Computed values

compound, symmetry, functional, remark, energy of formation [eV/atom]
Al3P2As, P3m1, PET-OMAD-S (machine-learned potential), -, -0.52
Hg2ZnS3, P3m1, DFT (PBE), -, -0.32
Sn5ZnO6, Pm, MACE-MPA-0 (machine-learned potential), doubtful: it includes the strain energy of another functional's geometry, -1.34
O3 Si1 Sn1, R-3, DFT (PBEsol), -, -2.20
Ag2 F6 Si1, Fm-3m, DFT (PBE), doubtful: it includes the strain energy of another functional's geometry, -2.22
Mg2LaMn9, P63/mmc, DFT (PBE), -, 0.21
Pb1 Sn4, I-4m2, r2SCAN meta-GGA, doubtful: it includes the strain energy of another functional's geometry, 0.06
Gd2 O1 Se2, Pnma, DFT (PBEsol), -, -2.53
TiNiAl, Amm2, DFT-LDA, -, -0.51
Cs2BaPbCl6, P4/mmm, DFT (PBE), -, -1.91
InGaAlSb3, P3m1, PBE+D3, -, -0.13
La1 S3 Sc1, P3m1, DFT (PBEsol), -, -1.96